First-principles data

Task: estimate the rev-vdW-DF2 result for CH₃OH on Ir(111) with 9.7 preadsorbed O atoms per nm² (1.03 nm² cell) (remark: the layer rearranges into a higher form than its reference, and a lower one may exist; the search may have missed a lower arrangement of the layer).
Answer: shortest interfacial O–Ir bond, adsorbate O to surface Ir 2.24 angstrom, length of the longest C-H bond within the adsorbed species 1.10 angstrom, internal C-O bond length of the adsorbate 1.45 angstrom and internal O-H bond length of the adsorbate 0.98 angstrom